We ran rev-vdW-DF2 on the release of one mole of NbCl5 gas from 1/2 mol of crystalline Nb2Cl10 (molecular crystal, space group P21/c, 2 formula units per primitive cell) (remark: this method missed its lab check on differences between like compounds; this functional's sublimation energies depend on the pseudopotentials) and found that its static sublimation energy (no vibrations) is 85.5 kJ/mol and its sublimation enthalpy at 298 K is 80.6 kJ/mol.

When V_N–Li_Ga in GaN (in its lowest form at each charge) is calculated with r2SCAN meta-GGA (remark: not checked against measurements), the relaxation volume (charge +1, Fermi level at the valence band top) is 8.2 Å³, the relaxation volume (charge +1, Fermi level at the conduction band bottom) is 13.9 Å³, the slope of the formation energy with tensile biaxial strain in the (001) plane (charge +1, Fermi level at the valence band top) is -191 meV/%, the slope of the formation energy with tensile strain under uniaxial stress along [100] (charge +1, Fermi level at the valence band top, minimum over orientations) is -75 meV/% and the slope of the formation energy with tensile strain under uniaxial stress along [100] (charge +1, Fermi level at the valence band top, maximum over orientations) is -59 meV/%.

When the reaction O-InMe2* + H2O → O-InMe(OH)* + CH4 (co-reactant's ligand exchange; following O-H* + InMe3 → O-InMe2* + CH4; the grafted In is bonded to one O and one OH of the surface) on low-cristobalite SiO2(101) with 4.9 single silanol groups per square nanometre (1.63 nm² cell) is calculated with transition-state theory on HSE06-D3(BJ)//r²SCAN+rVV10 (remark: r2SCAN+rVV10 missed its lab check on barriers), the log10 of the rate of crossing the barrier in s⁻¹ (from the gas at 1 Torr, per free site, 100 °C) is -4.0, the log10 of the rate of crossing the barrier in s⁻¹ (from the gas at 1 Torr, per free site, 200 °C) is -2.7, the log10 of the rate of crossing the barrier in s⁻¹ (from the gas at 1 Torr, per free site, 300 °C) is -1.9, the log10 of the rate of crossing the barrier in s⁻¹ (from the gas at 1 Torr, per free site, 400 °C) is -1.3, the log10 of the rate constant of crossing the barrier in s⁻¹ (from the adsorbed state, 100 °C) is -2.2 and the log10 of the rate constant of crossing the barrier in s⁻¹ (from the adsorbed state, 200 °C) is 1.1.

When O_N–N_O in sinoite (Si2N2O) (charge 0, atom: N with 2 Si at 1.59 to 1.63 Å, part of the defect) is calculated with r2SCAN meta-GGA, the Bader charge of N (ground state) is -2.22 e and the change in the Bader charge of N (from the perfect crystal) is 0.09 e.

When a Zn atom (bonded to 4 O; 3.51 Å from the defect) at interstitial H (charge -1; as H on metal; nearest metals Ga at 1.6 Å, Ga at 3.3 Å, Zn at 3.5 Å, Zn at 3.5 Å and Ga at 3.6 Å) in amorphous InGaZnO4 of low density (4.75 g/cm³) is calculated with r2SCAN meta-GGA (remark: not checked against measurements; a learned potential made the glass; usually not the lowest form at this charge; includes a lasting rearrangement of the glass; without the cell's charged background, about 0.2 eV higher per unit of positive charge; with the core hole its sign may differ), the initial-state Zn 1s binding-energy shift (relative to its element's mean in the defect-free film) is -0.36 eV and the initial-state Zn 1s binding-energy shift (relative to the same atom without the defect) is -0.18 eV.

When the decomposition of surface-bound I2 to 2 surface-bound iodine atoms on the W(110) facet is calculated with r²SCAN+rVV10//rev-vdW-DF2 (remark: the same calculation in rev-vdW-DF2 missed its lab check; no saddle, as the path falls straight to the products; a reactant or product has no intact minimum), the energy of the proposed path's top relative to the gas-phase reactant is -5.08 eV.

We ran ωB97X-D3(BJ) on the gas-phase reaction Si(CH3)3(NHSi(CH3)3) + Si(OH)3(Si(OH)3) → Si(CH3)3(Si(OH)3) + Si(CH3)3(NHSi(OH)3) (second reactant: a molecular model of an oxygen vacancy, which is an Si-Si bond; surface modeled: silica) and found that its reaction entropy at 298 K and 1 bar is 21.2 J/(mol K) and its zero-point contribution to the reaction enthalpy is -0.3 kJ/mol.

We ran r²SCAN+rVV10 on Hf-doped rocksalt Al0.67Sc0.33N with Hf on 6.25% of cation sites and charge-compensating cation vacancies on 2.08% (stress-free, one quasi-random Al28Sc16Hf3N48 cell) and found that its effective coordination number of Al is 5.8, its mean bond length of Al is 2.073 Å, its effective coordination number of Sc is 5.8, its mean bond length of Sc is 2.172 Å, its effective coordination number of Hf is 5.9 and its mean bond length of Hf is 2.152 Å.